First-principles data

(0 0 1)-oriented MgPb surface (Pmma, orthorhombic), t$_{film}$ = 16.0 Å / DFT (LDA) / electron work function 3.77 eV
RhNiAs (P4/nmm), (100) surface, 5.3 Å film / DFT-PBEsol / electron work function 4.95 eV
AlSb, (110) slab, ≈9 Å thick, Sb → N substitution at the outermost Sb sites / DFT-PBEsol / electron work function 4.84 eV
(1 0 1)-oriented PtGe$_4$ surface (P4/nbm, tetragonal), t$_{film}$ = 7.6 Å / DFT-PBEsol / electron work function 4.40 eV
(11-20)-oriented O3-type NaCrS$_2$ surface, t$_{film}$ = 3.5 Å / DFT-r2SCAN (remark: doubtful) / electron work function 4.08 eV
(0 0 1)-oriented rock-salt InN surface (Fm-3m, cubic), t$_{film}$ = 13.9 Å / MS2 (remark: doubtful) / electron work function 4.27 eV
MnCo (P-6m2), (11-20) surface, 4.9 Å film / DFT-PBEsol (remark: doubtful) / electron work function 4.56 eV
TiTaC, (11-20) slab, ≈9 Å thick, Ta → V substitution at the outermost Ta sites / DFT-PBEsol / electron work function 3.47 eV
W, (110) film, about 13 Å thick / DFT-r2SCAN / electron work function 4.88 eV
TaNbC$_2$, (110) slab, approximately 11 Å thick, {100} in cubic notation, with hafnium replacing the outermost niobium / DFT-PBEsol / electron work function 3.48 eV
(1 0 0)-oriented GdRuPdSi$_2$ surface (I-4m2, tetragonal), t$_{film}$ = 8.2 Å / DFT-r2SCAN / electron work function 4.06 eV
PbBi (P4/mmm), (110) surface, 7.5 Å film / r²SCAN+SOC / electron work function 3.95 eV
(0 1 0)-oriented CoNiSi$_2$ surface (Pmc2$_1$, orthorhombic), t$_{film}$ = 5.8 Å / DFT (LDA) / electron work function 4.24 eV
(10-11)-oriented GeSb$_2$Te$_4$ surface (R-3m, rhombohedral), t$_{film}$ = 7.3 Å / DFT-PBE / electron work function 4.08 eV
MoP (P-6m2), (11-20) surface, 8.0 Å film / DFT-PBEsol / electron work function 4.59 eV
TiSnSSe$_3$ (Pm, monoclinic), freestanding sheet, 2-layer / DFT-PBE / electron work function 5.70 eV
MoC (F-43m), (110) surface, 9.9 Å film / DFT-PBE / electron work function 4.83 eV; vs experimental value: MoC (phase not stated): work function = 3.8 eV
(11-20)-oriented RuIr surface (P-6m2, hexagonal), t$_{film}$ = 9.5 Å / DFT-PBEsol / electron work function 4.83 eV
AgIn, (100) slab, thickness ≈ 7 Å, indices referred to the ordered cell, Al substituted for the outermost In / DFT-PBE / electron work function 4.39 eV
(1 1 0)-oriented half-Heusler YPtBi surface, t$_{film}$ = 7.2 Å / DFT-r2SCAN / electron work function 3.71 eV
(1 0 0)-oriented MoGe$_2$ surface (Pnma, orthorhombic), t$_{film}$ = 6.3 Å / DFT-PBE / electron work function 4.74 eV
NbWS$_4$ (Cm, monoclinic), freestanding sheet, 2-layer / PBE+D3(BJ) / electron work function 5.92 eV
Ga$_4$Te$_2$SeS, Ge-for-Ga substitution (next to 1 Ga, 1 S and 2 Te) in a sheet, Ge doping level: 25% / DFT-PBE / electron work function 3.92 eV
Ru, (111) film, about 11 Å thick / DFT-PBE / electron work function 4.93 eV
(1 0 0)-oriented Ti$_8$CN$_3$ surface (Cmmm, orthorhombic), t$_{film}$ = 7.0 Å / DFT (LDA) / electron work function 2.93 eV
1T-VS$_2$ (P-3m1, trigonal), freestanding sheet, 2-layer / rev-vdW-DF2 / electron work function 5.74 eV
(10-10)-oriented CoAl surface (R-3m, rhombohedral), t$_{film}$ = 3.9 Å / revPBE / electron work function 3.93 eV
(1 0 0)-oriented NbSiAs surface (P4/nmm, tetragonal), t$_{film}$ = 5.2 Å / DFT-r2SCAN / electron work function 4.59 eV
(0 0 1)-oriented Cd surface (I4/mmm, tetragonal), t$_{film}$ = 7.2 Å / DFT (LDA) (remark: doubtful) / electron work function 4.34 eV; vs experimental value: Cd (P63/mmc): work function = 4 eV (photoelectric)
WMoO6 (Amm2), sheet, 2 layers / rev-vdW-DF2 (remark: doubtful) / electron work function 8.14 eV
Mo2N (R-3m), (10-11) surface, 9.8 Å film / WC / electron work function 3.70 eV; vs experimental value: Mo2N (phase not stated): work function = 5.33 eV
(0 1 0)-oriented PdNiGaAs surface (Pmn2$_1$, orthorhombic), t$_{film}$ = 5.6 Å / r²SCAN+rVV10 / electron work function 5.11 eV